Simulation summary

Within PBEsol, SrMg5P4 (P-3m1) (applied [11-20]–[0001] shear of +2.25%) is found to have an E(ε) − E(0) of 1.269 meV per atom and a shear stress of 0.860 GPa. Ta4V6GeSi (P-3m1) (biaxial ε_∥ = +2%, (0001) plane) was studied in PET-OMAD-S (machine-learned potential), where its cell volume per atom equals 14.8 Å³/atom. TiCu2Al5 (I4/mmm) was studied in BEEF-vdW, where its cell volume per atom equals 14.6 Å³/atom. Within SevenNet-0 (machine-learned potential), In3Al2P4As (R3m) is found to have a shear modulus (VRH average) of 24.66 GPa, a Hill-averaged Young's modulus of 65.11 GPa, an elastic stiffness c11 of 102.3 GPa, an elastic stiffness c12 of 45.64 GPa, an elastic stiffness c13 of 38.30 GPa and an elastic stiffness c33 of 95.37 GPa. In3S4 (P-43m) was studied in LDA, where its enthalpy of formation equals -0.52 eV/atom. Within r2SCAN+SOC, Mo5Ge3 (I4/mcm) (under uniaxial strain of +1.5% in the [001] direction) is found to have an electronic density of states near the Fermi level (within about 0.4 eV) of 0.656 states/eV per atom. Within HSE06, an isolated sheet of TiSn3Se8 (uniaxial strain ε_yy = -0.75%, y in-plane and ⊥ shortest lattice vector) is found to have an a-axis lattice constant of 3.764 Å, a b of 13.02 Å, a ⟨d_NN⟩ of 2.645 Å, a thickness excluding van der Waals radii of 3.168 Å, a minimum first-shell coordination distance d_min of Ti of 2.590 Å and a longest center-to-vertex distance in the Ti coordination polyhedron of 2.590 Å. TiV2W (Immm) (-3% biaxial strain in the (100) plane, other dimensions held) was studied in vdW-DF3-opt2, where its electronic density of states near the Fermi level (within about 0.2 eV) equals 1.356 states/eV per atom and its average v_F equals 3.234 10⁵ m/s. Within rVV10, C4H12F4O2S2Sn2 (P-1) (remark: without LO-TO splitting) is found to have a top zone-centre optical mode of 3075 1/cm. Sn4ZnSe5 (I4) was studied in PET-OMat-S (machine-learned potential), where its softest optical mode frequency at q = 0 (negative if unstable) equals -38.72 1/cm. Within G0W0+BSE, C10H12N2 (P21/c) (pressure: 2 GPa) is found to have a n(589 nm) with excitonic effects of 1.831. Within r2SCAN, YPd4Cu2Si (R-3m) (-1.5% biaxial strain in the (0001) plane) is found to have a computed band gap E_g of 0.00 eV. TiVB2 (Pmc21) was studied in PBEsol, where its cell volume per atom equals 9.6 Å³/atom. Within r2SCAN, NpNi2Si2 (I4/mmm) (+1.5% biaxial strain in the (110) plane) (remark: doubtful: the result may have an error that comes from the set-up or the analysis) is found to have a maximum atom-resolved spin moment of 3.479 μ_B. La4NiPt3Sn2 (Cm) (biaxial ε_∥ = +1%, (010) plane) was studied in r2SCAN, where its a-axis lattice constant equals 8.709 Å, its b equals 7.634 Å, its c-axis lattice parameter equals 7.788 Å, its mass per unit volume equals 9.599 g/cm^3, its ⟨d_NN⟩ equals 2.841 Å and its minimum first-shell coordination distance d_min of Sn equals 2.707 Å. Within HSE12s, Na2PbSiSe4 (I-42m) (at the lattice parameters of Na2BaSiSe4) is found to have a computed lowest direct band-gap energy E_dir of 2.415 eV. Ba2SrMgTe4 (P2/m) was studied in r2SCAN, where its directionally averaged hole effective mass (harmonic mean) equals 0.382 m_0, its shear modulus (VRH average) equals 18.43 GPa, its Hill-averaged Young's modulus equals 47.03 GPa, its isotropic Poisson ratio (VRH) equals 0.276 and its longitudinal sound velocity v_l (polycrystalline) equals 3.478 km/s. Within PBEsol, Ba2CuF6 (I4/mmm) is found to have an electronic density of states near the Fermi level (within about 0.2 eV) of 0.385 states/eV per atom and a maximum atom-resolved spin moment of 0.000 μ_B. Within PBEsol, Mg4La2PtZn (Amm2) is found to have a Θ_D (elastic) of 254.8 K. B3 BeTe (biaxial ε_∥ = +1.6%, (111) plane) was studied in PBEsol, where its cell volume per atom equals 22.6 Å³/atom. Within vdW-DF3-opt1, SrPd6Bi (Cmmm) (remark: doubtful: it includes the strain energy of another functional's geometry) is found to have an enthalpy of formation of -0.33 eV/atom. Sc2Al3SiGe (P-1) (biaxial ε_∥ = +4.5%, (001) plane) was studied in r2SCAN, where its a-axis lattice constant equals 5.457 Å, its b equals 7.870 Å, its c-axis lattice parameter equals 7.596 Å, its mass per unit volume equals 3.494 g/cm^3, its ⟨d_NN⟩ equals 2.620 Å and its minimum first-shell coordination distance d_min of Ge equals 2.438 Å. InCrGaF6 (C2) was studied in PBEsol, where its net magnetization equals 0.44 μB per atom. YSc2InN4 (Cm) was studied in PET-OMat-S (machine-learned potential), where its compression modulus equals 167 GPa. CaZnO2 (Pmmn) (biaxial ε_∥ = -1.2%, (001) plane) was studied in PBEsol, where its m_e* equals 0.31 m_0. Within PBEsol, NbSe2 (I41/a) (remark: without LO-TO splitting) is found to have a top zone-centre optical mode of 315 1/cm. ordered BCl0.5Br2.5 (Pm) was studied in HSE06+D3, where its computed band gap E_g equals 5.07 eV. AgGa2PSe2 (I-4m2) (biaxial ε_∥ = +1%, (001) plane) was studied in MACE-MPA-0 (machine-learned potential), where its E(ε) − E(0) equals 0.999 meV per atom and its average in-plane stress (tensile positive) equals 0.659 GPa. Within HSE06, ordered Sn0.375Si0.625C (P3m1) (pressure: 1.5 GPa) is found to have an electronic density of states near the Fermi level (within about 0.4 eV) of 0.134 states/eV per atom. Y2Li2In (P4/mbm) was studied in PET-OMat-S (machine-learned potential), where its enthalpy of formation equals -0.14 eV/atom. C5H3BrN2Se2 (P1) (at 4 GPa) was studied in HSE06+D3, where its cell volume per atom equals 12.5 Å³/atom. Within LDA, PoBiBr (P3m1) (under uniaxial strain of +1% in the [11-20] direction) is found to have a m_e* of 0.11 m_0.